First-principles data

| compound | case | theory | remark | spin-orbit-induced relative change in m*_opt of the undoped host at equivalent rigid-band electron doping [%] |
|---|---|---|---|---|
| Cl_O-doped rutile-type GeO2 (P42/mnm) at 3.12% O-site occupancy (2.2×10^21 cm^-3) | periodic charge-neutral doping, pristine r2SCAN lattice constants | r2SCAN meta-GGA | the same calculation in HSE06 missed its lab check | 0.0 |